DFT results

We ran r²SCAN on Sc₃CoPd₂ intermetallic (P4/mmm) and found that its average volume per atom is 17 Å3/atom.
We ran r²SCAN+rVV10 on cobalt tantalum sulfide (CoTaS₄) (Pmn2₁) and found that its avg. Bader charge (Co) is 0.70 e, its avg. Bader charge (Ta) is 2.12 e and its avg. Bader charge (S) is -0.70 e.
We ran r²SCAN shifted to the HSE06 gap with spin–orbit coupling on cadmium beryllium telluride (CdBeTe₂) (P4̄m2) and found that its n_∞ is 2.68, its high-frequency dielectric constant ε_∞ is 7.16, its refractive index at 589 nm is 2.94, its static electronic birefringence is 0.072, its birefringence Δn at 589 nm is 0.056 and its photon energy hν at the 1 per micron onset of direct absorption is 2.40 eV.
We ran r²SCAN on Ba₂RhPdSn₄ intermetallic (Amm2) and found that its shear modulus G is 22.2 GPa, its elastic modulus (E) is 58.9 GPa, its Poisson coefficient is 0.32, its D_calc is 7.29 g/cm³, its incompressibility K is 53.9 GPa and its universal anisotropy factor A_U is 1.3.
We ran HSE on cesium bismuth copper fluoride (Cs₂BiCu₃F₁₂) (R3̄m) and found that its calculated bandgap E_g for a single spin orientation is 5.29 eV.
We ran r²SCAN+U+rVV10 on C₂H₁₀Cr₂N₂O₇ (C2/c) and found that its c-axis hole effective mass is 3.8 m0, its m_h* normal to the bc plane is 30 m0 and its hole effective mass along [010] is 37 m0.
We ran r²SCAN on Y₃Zn₈In intermetallic (R3m) and found that its In 5p PDOS per atom integrated over occupied states is 2.9 and its In 5p-band center vs. E_F (occupied states) is -3.27 eV.
We ran HSE on SrFeF5 (Cm) and found that its largest unsigned sphere-projected magnetic moment among iron sites is 4.05 Bohr magnetons and its largest unsigned sphere-projected magnetic moment among fluorine sites is 0.12 Bohr magnetons.
We ran r²SCAN on nickel palladium rhodium sulfide (NiPdRhS₄) (Imma) and found that its S 3p PDOS per atom integrated over occupied states is 4.4 and its S 3p-band center vs. E_F (occupied states) is -4.29 eV.
We ran r²SCAN on praseodymium erbium sulfide (PrErS₃) (P2₁/m) and found that its formation enthalpy is -2.4 eV per atom.
When cerium tin oxide (Ce₂SnO₂) (I4/mmm) is calculated with r²SCAN, the real dielectric function ε_1(633 nm) is 0.05 and the optical dielectric constant (imaginary part, 633 nm) is 9.0.
We ran r²SCAN on Mg4B2S6O25 (P-3) and found that its 15 component of the elastic stiffness tensor in Voigt notation is 0.1 GPa.